Calculated properties

Crystal; Symmetry; System; Functional; Remark; Result; observed
CuAlGeS4; I-4; holes; HSE06 with spin–orbit coupling; -; "Seebeck coefficient at 900 K (doping 1e+18 per cm³) 833 μV/K; Seebeck coefficient at 900 K (doping 1e+19 per cm³) 634 μV/K; Seebeck coefficient at 900 K (doping 1e+20 per cm³) 436 μV/K; Seebeck coefficient at 900 K (doping 1e+21 per cm³) 241 μV/K"; -
PdZnBi2O6; R3, No. 146; electron transport; HSE06 with spin–orbit coupling; -; "highest power factor over relaxation time (300 K) 9.5 ×10¹⁰ W/(m K² s); highest power factor over relaxation time (600 K) 25 ×10¹⁰ W/(m K² s); highest power factor over relaxation time (900 K) 41 ×10¹⁰ W/(m K² s)"; -
Sm3AgSiS7; P63; at 600 K; DFT (r2SCAN); -; "lattice thermal conductivity within one 100 nm grain (a) 0.74 W/(m K); lattice thermal conductivity within one 100 nm grain (b) 0.74 W/(m K); lattice thermal conductivity within one 100 nm grain (c) 1.5 W/(m K)"; -
Li2NaAsO4; Pmn21, No. 31; -; DFT (r2SCAN); -; "highest phonon frequency 899 cm-1; highest longitudinal phonon frequency at gamma 899 cm-1; mean phonon frequency 398 cm-1; Debye temperature of the mean phonon frequency 764 K; widest phonon gap 222 cm-1; zero point energy 74.1 meV/atom"; -
Co6Nb7 μ phase; -; -; DFT (r2SCAN); -; "rms displacement along one axis at 0 K (Nb) 0.036 Å; rms displacement along one axis at 0 K (Co) 0.040 Å"; -
GaAgSiSe4; I-4, No. 82; 600 K; r2SCAN+rVV10; -; "median free path (heat carriers) 23 nm; median speed (heat carriers) 1.8 km/s; median lifetime (heat carriers) 12 ps"; -
Ba2OTe; P4/nmm, No. 129; 600 K; r2SCAN+rVV10; -; "frequency below which heat is carried in 100 nm grains (50%) 50 cm-1; frequency below which heat is carried in 100 nm grains (90%) 135 cm-1"; -
CrAsSe4; C2/m; -; r2SCAN+rVV10; -; "percent change of axes for 1 percent of volume (a) 0.87; percent change of axes for 1 percent of volume (b) -0.17; percent change of axes for 1 percent of volume (c) 0.01"; -
BeMgO2; Pna21, No. 33; 300 K; DFT (r2SCAN); -; "lattice thermal conductivity 24 W/(m K); isotopically pure lattice thermal conductivity 24 W/(m K); lattice thermal conductivity in 100 nm grains 14 W/(m K); lattice thermal diffusivity 8.2 mm²/s; isochoric heat capacity 2.88 MJ/(m³ K); heat capacity weighted anharmonic linewidth percent of frequency 0.81"; -
ZnCaSrSbP; Cmc21, No. 36; -; HSE06 with spin–orbit coupling; -; "undoped Seebeck coefficient (300 K) 454 μV/K; undoped Seebeck coefficient (600 K) 237 μV/K; undoped Seebeck coefficient (900 K) 162 μV/K"; -
Ga4Mn3LaO12; Im-3, No. 204; 600 K; r2SCAN+U; -; "frequency below which heat is carried (50%) 67 cm-1; frequency below which heat is carried (90%) 216 cm-1"; -
In2GeTe4; I-4, No. 82; electron transport; r2SCAN with spin–orbit coupling; The undoped crystal's own electrons and holes change the coefficient by 10 μV/K or more up to 10¹⁸ per cm³ at 600 K and up to 10¹⁹ at 900 K, and the second set's often at heavier doping and lower temperature too. Those values hang on the gap, and on giving electrons and holes the same relaxation time. r2SCAN usually makes a gap too narrow. HSE06 gives these bands a gap of 0.99 eV; "highest power factor over relaxation time (300 K) 18 ×10¹⁰ W/(m K² s); highest power factor over relaxation time (600 K) 45 ×10¹⁰ W/(m K² s); highest power factor over relaxation time (900 K) 67 ×10¹⁰ W/(m K² s)"; -
trigonal NbLiO3; -; -; DFT (r2SCAN); -; "vibrational free energy (50 K) 70 meV/atom; vibrational free energy (100 K) 69 meV/atom; vibrational free energy (200 K) 62 meV/atom; vibrational free energy (298 K) 47 meV/atom; vibrational free energy (600 K) -32 meV/atom; vibrational free energy (1000 K) -192 meV/atom"; -
TiGeO4; P21/c, No. 14; free holes; HSE06 with spin–orbit coupling; -; "Seebeck coefficient at 600 K (doping 1e+18 per cm³) 645 μV/K; Seebeck coefficient at 600 K (doping 1e+19 per cm³) 447 μV/K; Seebeck coefficient at 600 K (doping 1e+20 per cm³) 253 μV/K; Seebeck coefficient at 600 K (doping 1e+21 per cm³) 92 μV/K"; -
MgCu2SiSe3S; Cm, No. 8; electron transport; HSE06 with spin–orbit coupling; -; "highest power factor over relaxation time (with a coefficient of at least 100 microvolt per K, 300 K) 1.8 ×10¹⁰ W/(m K² s); highest power factor over relaxation time (with a coefficient of at least 100 microvolt per K, 600 K) 4.8 ×10¹⁰ W/(m K² s)"; -
NaCl-type TlBr; -; -; r2SCAN and r2SCAN+rVV10; -; highest polar longitudinal frequency 115 cm-1; TlBr (Pm-3m): zone-centre LO phonon 101 cm⁻¹ (infrared reflectivity oscillator fit)